anticotunnite Li2O, +3% equibiaxial strain in (100), other strain components zero
functional: GGA-PBEsol
hole effective mass (harmonic mean over directions): 1.519 m_0
strain energy: 5.886 meV/atom
average in-plane normal stress (+ tensile, − compressive): 4.498 GPa